{"compound": "InGaZnO4 (IGZO)", "space_group": "P2/m", "system": "nitrogen-tin pair (N_O–Sn_Ga), ordered cation arrangement, at the O site with 2 Ga and 2 Zn nearest neighbours, mean distance 2.03 Å, net magnetization 1 μB in charge state +1 and 0 μB in charge state 0, metastable structure in charge state 0", "method": "DFT-r2SCAN", "remark": "such barriers missed their lab check, and real ones can be far lower", "classical capture barrier from the configuration-coordinate curves (electron capture at charge +1) [eV]": 0.02, "Marcus capture barrier (electron capture at charge +1) [eV]": 0.06, "classical capture barrier from the configuration-coordinate curves (hole capture at charge 0) [eV]": 0.01, "Marcus capture barrier (hole capture at charge 0) [eV]": 0.02}
{"compound": "aqueous [Cr(C6H5O7)(OH)(H2O)2]⁻", "system": "octahedral, quartet, ligand bound by 1 alcohol O and 2 carboxyl O, protonated at carboxyl O; ligand, in any protonation state: citrate", "method": "B3LYP-D4/C-PCM with 12 explicit outer waters", "mean bond length from Cr to the ligand's alcohol O [Å]": 1.934, "mean bond length from Cr to the ligand's carboxyl O [Å]": 1.998, "mean bond length from Cr to hydroxide [Å]": 1.945, "mean bond length from Cr to water [Å]": 2.041, "number of hydrogen bonds donated to the outer waters": 4, "number of hydrogen bonds accepted from the outer waters": 8}
{"compound": "Fd-3m diamond containing 2.8×10²¹ cm⁻³ of substitutional Al (1.56% of all C sites)", "system": "periodically doped with neutral impurities, r2SCAN cell parameters from before doping, excluding SOC", "method": "DFT-r2SCAN", "remark": "not checked against measurements; its carriers are neither clearly free nor bound", "shift on doping of the lowest level into which the conduction band edge splits (minority spin) [eV]": 0.030, "spectral weight of the lowest level into which the conduction band edge splits (minority spin) [%]": 45, "shift on doping of the second-lowest level into which the conduction band edge splits (minority spin) [eV]": 0.129, "spectral weight of the second-lowest level into which the conduction band edge splits (minority spin) [%]": 48}
{"compound": "layered hexagonal (held flat) GaN with Zn on 16.7% of the cation sites and Ti on 16.7% of the cation sites", "system": "clamped to the wurtzite phase's (0001) plane at +2% biaxial strain, one quasi-random Ga32Zn8Ti8N48 cell", "method": "DFT-PBEsol", "remark": "not checked against measurements", "lattice constant a [Å]": 3.275, "lattice constant c [Å]": 4.764}
{"compound": "sapphire (alumina)", "system": "fluorine-vacancy pair (F_O–V_O), spin magnetic moments of 1 and 0 μB in charge states 0 and -1, respectively", "method": "r2SCAN + one-dimensional multiphonon theory with HSE06 coupling", "remark": "such values missed their lab check badly, and real capture can be far faster", "direct multiphonon capture cross-section at 300 K (electron capture at charge 0) [cm²]": 3.4e-16}
{"compound": "the reaction tmeda* → CH3N(CH2)CH2CH2N(CH3)CH3* + H* on Al-terminated Ni2Al3(10-11)", "system": "tmeda: tetramethylethylenediamine", "method": "RPBE//rev-vdW-DF2", "activation barrier from the adsorbed reactant [eV]": 1.40, "energy of the transition state relative to the gas-phase reactant [eV]": 1.21}
{"compound": "α-cristobalite SiO2(101) surface with 4.9 single silanol groups per nm²", "system": "band of the C-O stretch of O bonded to C and Hf (mixed with the rock of CH3 bonded to C; the higher in wavenumber of 2 such; one mode per cell) at the reacting site after the step O-H* + Hf(OiPr)4 → O-Hf(OiPr)3* + iPrOH, A_cell = 1.6 nm²", "method": "r2SCAN+rVV10", "remark": "not checked against measurements; the product may have lower forms", "infrared intensity (per cell, field normal to the surface) [km/mol]": 9.4}
{"compound": "O_i near the interfaces of the ZrO2/SiO2/Si(001) stack", "system": "1.5 Å into the amorphous SiO2 from interface 3, the second interface of SiO2 with ZrO2, bonded to 1 O + 1 Si at charge 0, bonded to 2 Si at charge -2", "method": "DFT-HSE06", "remark": "one site in one model", "net spin moment (charge state -1) [μB]": 1, "length of the O atom's shortest bond, to Si (charge state -1) [Å]": 1.620, "intrinsic atomic orbital (IAO) charge of the O atom (charge state -1) [e]": -0.71, "largest Hirshfeld spin of one atom, on O (charge state -1) [μB]": 0.51}